DFT results

1. gas-phase dissociative ionization e⁻ + TaCl(OMe) → Ta(OMe)⁺ + Cl + 2 e⁻: ωB97M-V//ωB97X-D3(BJ) (remark: not checked against measurements; a ground state's spin is unsure; spin-contaminated) 0 K thermochemical threshold energy 12.07 eV
2. dissociative electron attachment to gas-phase WF5(SH) forming SH⁻ and WF5: PBE0-D3(BJ)//ωB97X-D3(BJ) (remark: not checked against measurements) 0 K thermochemical threshold energy 0.18 eV